According to DFT-r2SCAN, polar orthorhombic (Pca21) ZrO2 with Y on 12.5% of the cation sites and compensating vacancies on 3.12% of the O sites, with the dopants filling adjacent cation planes in turn, normal to the polar phase's a axis (stress-free, Zr28Y4O62 cell, uniform polarization reversal with the polar and spacer layers swapping roles) (remark: not checked against measurements; the polar phase is strongly distorted) has a switching barrier of 43.7 meV per formula unit, an energy of the reversed state relative to the start, with the dopants left in place of 31.8 meV per formula unit and a spontaneous polarization (half the charge switched along c) of 37.8 μC/cm².
According to r2SCAN+rVV10, monoclinic P21/c HfO2 doped with 18.8% Sn on the cation sites (cell and ions relaxed to zero stress, single Hf26Sn6O64 SQS cell) (remark: not checked against measurements) has a theoretical band gap (counting any defect levels) of 3.92 eV.